Relaxed structures from a DFT study of an adatom of In on free-standing monolayer 1T-SnSe2

They can include metastable forms and reference structures, such as a clean host or a free molecule. Learned potentials proposed many of the starting structures, and made any amorphous part.

A slab (InSe72Sn36, charge +2, net moment 1 μB), relaxed in HSE06:
109
Lattice="22.9362 0 0 -11.4681 19.8634 0 0 0 19" pbc="T T F"
Se -1.911 14.346 6.74
Se 5.726 1.13 6.833
Se 9.559 1.138 6.822
Se 13.39 1.132 6.837
Se 3.85 4.431 6.846
Se -1.912 7.695 6.819
Se 1.929 7.704 6.836
Se 17.184 7.704 6.841
Se -3.838 11.017 6.772
Se 0.015 11.018 6.77
Se 3.852 11.019 6.824
Se 15.263 11.018 6.828
Se -5.756 14.341 6.769
Se 1.935 14.342 6.768
Se 5.762 14.341 6.835
Se 9.558 14.315 6.848
Se 13.353 14.341 6.837
Se -7.672 17.671 6.815
Se -3.829 17.678 6.767
Se 0.009 17.679 6.768
Se 3.85 17.673 6.816
Se 1.893 1.123 6.87
Se 17.221 1.125 6.873
Se 21.025 1.105 6.896
Se 0.007 4.39 6.872
Se 7.651 4.432 6.878
Se 11.466 4.432 6.88
Se 15.264 4.432 6.851
Se 19.106 4.391 6.874
Se 5.751 7.721 6.879
Se 9.558 7.725 6.905
Se 13.365 7.721 6.883
Se 7.658 11.024 6.88
Se 11.457 11.024 6.882
Se 7.672 17.663 6.871
Se 11.443 17.663 6.871
Sn -1.911 9.943 8.328
Sn -3.818 13.245 8.309
Sn -0.003 13.245 8.307
Sn -5.724 16.548 8.324
Sn -1.91 16.549 8.306
Sn 1.903 16.548 8.326
Sn 3.837 0 8.395
Sn 7.655 -0.002 8.362
Sn 11.46 -0.002 8.365
Sn 15.278 0 8.398
Sn -1.911 3.325 8.43
Sn 1.97 3.345 8.402
Sn 5.757 3.318 8.436
Sn 9.557 3.316 8.438
Sn 13.357 3.318 8.441
Sn 17.145 3.345 8.406
Sn -3.828 6.634 8.403
Sn 0.007 6.634 8.399
Sn 3.84 6.638 8.439
Sn 15.274 6.639 8.445
Sn -5.736 9.941 8.371
Sn 1.914 9.941 8.366
Sn 5.738 9.931 8.439
Sn 13.376 9.931 8.443
Sn -7.639 13.237 8.368
Sn 3.817 13.237 8.365
Sn 7.64 13.22 8.439
Sn 11.474 13.22 8.441
Sn -9.549 16.542 8.398
Sn 5.727 16.542 8.397
Sn 9.557 16.486 8.403
Sn -11.456 19.857 8.429
Sn 7.634 19.857 8.429
Sn 7.654 6.627 8.471
Sn 11.46 6.627 8.473
Sn 9.557 9.923 8.472
Se -3.808 8.846 9.939
Se -0.012 8.846 9.936
Se -1.91 12.147 9.882
Se -5.709 12.155 9.919
Se 1.888 12.153 9.915
Se -3.816 15.448 9.88
Se -0.006 15.447 9.88
Se -7.623 15.454 9.935
Se 3.802 15.454 9.934
Se -5.726 18.741 9.933
Se -1.912 18.733 9.914
Se 1.903 18.741 9.935
Se -0.006 2.204 10.017
Se 3.822 2.202 9.979
Se 7.648 2.176 9.981
Se 11.465 2.176 9.984
Se 15.293 2.202 9.983
Se 19.121 2.204 10.019
Se -1.91 5.524 9.978
Se 1.907 5.519 9.981
Se 5.727 5.513 10.01
Se 9.556 5.504 10.029
Se 13.386 5.514 10.015
Se 17.208 5.519 9.985
Se 3.797 8.847 9.984
Se 7.634 8.836 10.029
Se 11.479 8.836 10.031
Se 15.316 8.848 9.989
Se 9.557 12.148 10.013
Se 5.706 12.153 9.984
Se 13.408 12.154 9.987
Se 7.642 15.454 9.981
Se 11.473 15.455 9.981
Se -9.55 18.758 9.975
Se 5.729 18.757 9.976
Se 9.557 18.768 10.017
In 21.027 1.103 12.26

A slab (InSe72Sn36, charge +1), relaxed in HSE06:
109
Lattice="22.9362 0 0 -11.4681 19.8634 0 0 0 19" pbc="T T F"
Se 3.849 4.43 6.835
Se 15.262 4.43 6.836
Se 9.555 14.314 6.835
Se 1.9 1.114 6.882
Se 5.732 1.104 6.865
Se 9.555 1.103 6.866
Se 13.378 1.104 6.865
Se 17.21 1.114 6.882
Se 21.023 1.104 6.901
Se 0.002 4.401 6.882
Se 7.651 4.415 6.855
Se 11.459 4.416 6.855
Se 19.108 4.401 6.882
Se -1.913 7.716 6.874
Se 1.909 7.724 6.865
Se 5.737 7.73 6.855
Se 9.555 7.725 6.854
Se 13.373 7.73 6.855
Se 17.201 7.724 6.865
Se -3.823 11.034 6.872
Se -0.003 11.034 6.872
Se 3.821 11.036 6.866
Se 7.641 11.028 6.854
Se 11.469 11.028 6.855
Se 15.29 11.035 6.866
Se -5.736 14.348 6.872
Se -1.913 14.346 6.873
Se 1.91 14.348 6.872
Se 5.733 14.346 6.865
Se 13.378 14.346 6.865
Se -7.654 17.661 6.874
Se -3.826 17.656 6.872
Se 0 17.656 6.872
Se 3.829 17.661 6.874
Se 7.658 17.66 6.882
Se 11.453 17.66 6.882
Sn 3.837 -0.001 8.434
Sn 15.273 -0.001 8.434
Sn -1.913 3.328 8.432
Sn 1.976 3.349 8.387
Sn 5.755 3.315 8.418
Sn 9.555 3.311 8.426
Sn 13.356 3.315 8.418
Sn 17.135 3.349 8.388
Sn -3.831 6.636 8.434
Sn 0.005 6.636 8.434
Sn 3.836 6.638 8.418
Sn 7.649 6.624 8.42
Sn 11.462 6.624 8.42
Sn 15.275 6.638 8.418
Sn -5.736 9.938 8.43
Sn -1.913 9.938 8.436
Sn 1.91 9.938 8.43
Sn 5.733 9.931 8.425
Sn 9.555 9.926 8.419
Sn 13.377 9.931 8.425
Sn -7.642 13.239 8.43
Sn -3.823 13.243 8.436
Sn -0.003 13.243 8.436
Sn 3.816 13.239 8.43
Sn 7.636 13.221 8.418
Sn 11.474 13.221 8.418
Sn -9.549 16.54 8.434
Sn -5.73 16.55 8.436
Sn 1.904 16.55 8.436
Sn 5.723 16.54 8.434
Sn 9.555 16.476 8.387
Sn -1.913 16.551 8.436
Sn -11.455 19.855 8.433
Sn -3.819 19.861 8.431
Sn -0.007 19.861 8.431
Sn 7.629 19.855 8.432
Se -0.004 2.206 10.015
Se 3.819 2.218 9.981
Se 7.644 2.207 9.991
Se 11.467 2.207 9.991
Se 15.291 2.218 9.982
Se 19.114 2.206 10.015
Se -1.913 5.512 9.997
Se 1.918 5.51 9.981
Se 5.733 5.518 9.98
Se 9.555 5.519 9.985
Se 13.377 5.518 9.98
Se 17.192 5.511 9.981
Se -3.826 8.827 9.999
Se 0 8.827 9.999
Se 3.821 8.828 9.991
Se 7.645 8.828 9.985
Se 11.466 8.828 9.985
Se 15.289 8.828 9.991
Se -5.736 12.139 9.998
Se -1.913 12.138 10.001
Se 1.91 12.139 9.998
Se 5.733 12.139 9.991
Se 9.555 12.138 9.98
Se 13.378 12.139 9.991
Se -7.649 15.449 9.999
Se -3.825 15.45 10.001
Se -0.001 15.45 10.001
Se 3.823 15.449 9.999
Se 7.655 15.446 9.981
Se 11.456 15.446 9.981
Se -9.563 18.763 9.997
Se -5.736 18.761 9.999
Se -1.913 18.76 9.998
Se 1.91 18.761 9.999
Se 5.737 18.763 9.997
Se 9.555 18.763 10.015
In 21.023 1.103 12.165

A slab (InSe72Sn36, charge +2, net moment 1 μB), relaxed in rev-vdW-DF2:
109
Lattice="23.0873 0 0 -11.5437 19.9942 0 0 0 19" pbc="T T F"
Se 7.715 4.438 7.048
Se 11.529 4.438 7.05
Se 3.918 4.481 6.993
Se 15.326 4.481 6.997
Se 5.779 7.791 7.046
Se 9.622 7.774 7.035
Se 13.464 7.791 7.048
Se 7.686 11.094 7.045
Se 11.558 11.093 7.045
Se 9.621 14.362 6.99
Se 5.766 1.097 7.093
Se 9.622 1.102 7.091
Se 13.479 1.097 7.096
Se -1.923 7.753 7.132
Se 1.91 7.773 7.092
Se 17.332 7.773 7.093
Se -3.839 11.105 7.114
Se -0.005 11.106 7.114
Se 3.842 11.112 7.087
Se 15.401 11.111 7.087
Se -5.767 14.446 7.113
Se -1.922 14.44 7.119
Se 1.923 14.447 7.114
Se 5.766 14.455 7.091
Se 13.477 14.453 7.089
Se -7.711 17.783 7.13
Se -3.85 17.767 7.115
Se 0.007 17.767 7.116
Se 3.868 17.784 7.134
Se 1.865 1.098 7.183
Se 17.376 1.098 7.186
Se -0.04 4.396 7.185
Se 19.281 4.396 7.184
Se 7.716 17.831 7.182
Se 11.526 17.831 7.179
Se 21.164 1.11 7.351
Sn 2.083 3.423 8.56
Sn 17.161 3.422 8.564
Sn 7.707 6.67 8.644
Sn 11.536 6.669 8.645
Sn 9.621 9.985 8.643
Sn 9.622 16.481 8.557
Sn 5.822 3.336 8.655
Sn 9.621 3.332 8.675
Sn 13.421 3.336 8.659
Sn -3.859 6.693 8.732
Sn 0.015 6.693 8.732
Sn 3.878 6.704 8.654
Sn 15.365 6.704 8.656
Sn -5.771 10.009 8.702
Sn -1.922 10.009 8.726
Sn 1.926 10.008 8.701
Sn 5.774 9.997 8.671
Sn 13.469 9.996 8.672
Sn -7.684 13.322 8.7
Sn -3.843 13.331 8.722
Sn -0.002 13.331 8.722
Sn 3.839 13.322 8.7
Sn 7.677 13.284 8.652
Sn 11.565 13.284 8.65
Sn -9.599 16.635 8.728
Sn 5.755 16.635 8.732
Sn -5.759 16.655 8.725
Sn -1.922 16.657 8.723
Sn 1.915 16.655 8.727
Sn -7.663 19.99 8.731
Sn -3.836 19.988 8.704
Sn -0.009 19.988 8.705
Sn 3.818 19.99 8.736
Sn -1.924 3.373 8.871
Sn -11.507 19.971 8.867
Sn 7.662 19.973 8.868
Se 5.778 5.556 10.246
Se 13.465 5.557 10.248
Se 9.622 12.213 10.243
Se 7.698 2.228 10.289
Se 11.544 2.228 10.291
Se 3.846 2.263 10.266
Se 15.397 2.263 10.27
Se 1.961 5.53 10.266
Se 17.282 5.53 10.268
Se 9.621 5.562 10.258
Se -3.855 8.893 10.327
Se 0.01 8.892 10.327
Se 3.856 8.883 10.286
Se 7.704 8.883 10.255
Se 11.539 8.883 10.256
Se 15.386 8.883 10.288
Se -5.774 12.216 10.314
Se -1.922 12.219 10.329
Se 1.93 12.216 10.314
Se 5.78 12.214 10.285
Se 13.463 12.215 10.285
Se -7.694 15.539 10.325
Se -3.846 15.55 10.329
Se 0.001 15.55 10.329
Se 3.849 15.539 10.327
Se 7.737 15.531 10.263
Se 11.507 15.531 10.262
Se -5.761 18.886 10.327
Se -1.922 18.886 10.317
Se 1.916 18.886 10.33
Se -1.924 5.594 10.381
Se -9.584 18.86 10.378
Se 5.74 18.862 10.381
Se 19.186 2.25 10.496
Se 0.054 2.25 10.496
Se 9.62 18.818 10.492
In 21.167 1.108 12.01

A slab (InSe72Sn36, charge +1), relaxed in rev-vdW-DF2:
109
Lattice="23.0873 0 0 -11.5437 19.9942 0 0 0 19" pbc="T T F"
Se 7.703 4.442 6.841
Se 11.536 4.442 6.841
Se 3.874 4.458 6.824
Se 15.365 4.458 6.823
Se 5.775 7.781 6.842
Se 9.62 7.775 6.837
Se 13.465 7.781 6.841
Se 7.692 11.101 6.842
Se 11.548 11.101 6.842
Se 9.62 14.409 6.824
Se 1.91 1.113 6.881
Se 5.77 1.106 6.859
Se 9.62 1.107 6.858
Se 13.469 1.106 6.859
Se 17.329 1.113 6.88
Se 21.163 1.109 6.917
Se -0.004 4.429 6.881
Se 19.244 4.429 6.88
Se -1.924 7.767 6.874
Se 1.92 7.775 6.859
Se 17.32 7.775 6.859
Se -3.846 11.106 6.87
Se -0.002 11.106 6.87
Se 3.845 11.109 6.859
Se 15.394 11.109 6.859
Se -5.771 14.442 6.87
Se -1.924 14.439 6.873
Se 1.923 14.441 6.87
Se 5.77 14.443 6.859
Se 13.47 14.443 6.859
Se -7.703 17.776 6.874
Se -3.85 17.77 6.87
Se 0.002 17.77 6.87
Se 3.855 17.776 6.874
Se 7.705 17.782 6.881
Se 11.534 17.782 6.882
Sn 5.794 3.335 8.444
Sn 13.446 3.335 8.444
Sn 1.991 3.37 8.413
Sn 17.248 3.37 8.412
Sn 3.862 6.681 8.444
Sn 7.701 6.667 8.441
Sn 11.539 6.667 8.441
Sn 15.378 6.681 8.444
Sn 9.62 9.991 8.441
Sn 7.688 13.308 8.445
Sn 11.551 13.308 8.445
Sn 9.62 16.583 8.413
Sn 9.62 3.332 8.451
Sn -1.924 3.352 8.48
Sn -3.854 6.679 8.471
Sn 0.006 6.679 8.471
Sn -5.773 10.002 8.464
Sn -1.924 10.003 8.473
Sn 1.925 10.002 8.465
Sn 5.772 9.996 8.451
Sn 13.467 9.996 8.451
Sn -7.691 13.325 8.465
Sn -3.846 13.329 8.474
Sn -0.002 13.329 8.474
Sn 3.843 13.325 8.465
Sn -9.61 16.648 8.472
Sn 5.762 16.648 8.471
Sn -5.766 16.658 8.474
Sn -1.924 16.659 8.474
Sn 1.918 16.658 8.473
Sn -11.526 19.983 8.481
Sn -7.679 19.991 8.471
Sn -3.843 19.991 8.464
Sn -0.005 19.991 8.464
Sn 3.831 19.992 8.471
Sn 7.678 19.983 8.48
Se 3.847 2.235 10.049
Se 15.392 2.235 10.048
Se 1.936 5.545 10.049
Se 17.303 5.545 10.049
Se 5.773 5.554 10.042
Se 9.62 5.555 10.046
Se 13.466 5.554 10.042
Se 7.698 8.884 10.046
Se 11.542 8.884 10.046
Se 9.62 12.216 10.042
Se 7.708 15.544 10.049
Se 11.531 15.543 10.049
Se 0.013 2.228 10.093
Se 7.696 2.223 10.058
Se 11.544 2.223 10.058
Se 19.227 2.228 10.093
Se -1.924 5.551 10.077
Se -3.85 8.885 10.073
Se 0.002 8.885 10.073
Se 3.85 8.884 10.058
Se 15.389 8.884 10.058
Se -5.773 12.217 10.071
Se -1.924 12.217 10.077
Se 1.926 12.217 10.071
Se 5.774 12.216 10.058
Se 13.465 12.216 10.058
Se -7.697 15.548 10.074
Se 3.849 15.548 10.073
Se -3.848 15.55 10.077
Se 0.001 15.551 10.077
Se -9.621 18.884 10.077
Se -5.771 18.885 10.073
Se -1.924 18.885 10.071
Se 1.923 18.885 10.073
Se 5.773 18.884 10.077
Se 9.62 18.867 10.093
In 21.164 1.109 12.177

A slab (InSe72Sn36, net moment 1 μB), relaxed in rev-vdW-DF2:
109
Lattice="23.0873 0 0 -11.5437 19.9942 0 0 0 19" pbc="T T F"
Se 15.347 4.469 6.846
Se 1.918 1.095 6.904
Se 5.773 1.106 6.903
Se 9.615 1.099 6.902
Se 13.461 1.109 6.887
Se 17.323 1.099 6.888
Se 21.166 1.109 6.928
Se -0.013 4.439 6.891
Se 7.696 4.447 6.887
Se 11.538 4.45 6.884
Se 19.254 4.442 6.888
Se 3.891 4.462 6.852
Se -1.925 7.761 6.889
Se 1.924 7.777 6.879
Se 5.78 7.771 6.876
Se 9.62 7.775 6.885
Se 13.459 7.776 6.884
Se 17.313 7.781 6.886
Se -3.859 11.117 6.9
Se 0.005 11.115 6.891
Se 3.839 11.113 6.882
Se 7.703 11.102 6.876
Se 11.54 11.105 6.886
Se 15.399 11.117 6.901
Se -5.774 14.434 6.914
Se -1.929 14.443 6.906
Se 1.92 14.432 6.891
Se 5.77 14.439 6.879
Se 9.624 14.392 6.851
Se 13.472 14.441 6.903
Se -7.709 17.78 6.916
Se -3.844 17.777 6.914
Se -0.014 17.777 6.901
Se 3.86 17.781 6.889
Se 7.693 17.785 6.89
Se 11.554 17.785 6.903
Sn 1.99 3.371 8.43
Sn 17.247 3.372 8.42
Sn 9.619 16.584 8.429
Sn 3.862 -0.001 8.512
Sn 15.375 -0.001 8.487
Sn 5.792 3.335 8.487
Sn 9.619 3.332 8.501
Sn 13.446 3.335 8.477
Sn -1.924 3.354 8.486
Sn -3.855 6.679 8.487
Sn 0.006 6.679 8.485
Sn 3.86 6.681 8.471
Sn 7.7 6.667 8.487
Sn 11.538 6.667 8.49
Sn 15.378 6.681 8.476
Sn -5.773 10.002 8.499
Sn -1.925 10.002 8.494
Sn 1.924 10.003 8.484
Sn 5.771 9.997 8.483
Sn 9.619 9.992 8.487
Sn 13.467 9.997 8.5
Sn -7.692 13.326 8.512
Sn -3.847 13.331 8.511
Sn -0.002 13.33 8.497
Sn 3.843 13.326 8.485
Sn 7.687 13.31 8.471
Sn 11.551 13.31 8.486
Sn -9.611 16.649 8.512
Sn 5.762 16.649 8.485
Sn -5.768 16.66 8.521
Sn -1.924 16.66 8.511
Sn 1.919 16.659 8.494
Sn -11.526 19.983 8.498
Sn -3.844 19.992 8.512
Sn -0.006 19.992 8.499
Sn 7.676 19.983 8.485
Se -0.003 2.224 10.108
Se 3.853 2.234 10.084
Se 7.685 2.221 10.105
Se 11.557 2.218 10.097
Se 15.386 2.228 10.069
Se 19.235 2.224 10.1
Se -1.924 5.551 10.088
Se 1.932 5.56 10.07
Se 5.767 5.557 10.079
Se 9.618 5.567 10.095
Se 13.47 5.552 10.079
Se 17.306 5.556 10.069
Se -3.857 8.876 10.098
Se 0.012 8.879 10.092
Se 3.838 8.88 10.085
Se 7.701 8.883 10.088
Se 11.531 8.88 10.094
Se 15.4 8.876 10.097
Se -5.77 12.215 10.11
Se -1.92 12.224 10.104
Se 1.926 12.217 10.091
Se 5.772 12.23 10.085
Se 9.614 12.221 10.079
Se 13.462 12.228 10.104
Se -7.71 15.544 10.12
Se -3.838 15.545 10.118
Se -0.003 15.545 10.104
Se 3.861 15.544 10.093
Se 7.695 15.54 10.069
Se 11.535 15.541 10.083
Se -9.628 18.888 10.109
Se -5.774 18.898 10.12
Se -1.921 18.883 10.11
Se 1.928 18.895 10.098
Se 5.775 18.884 10.088
Se 9.614 18.883 10.107
In 21.15 1.117 12.154
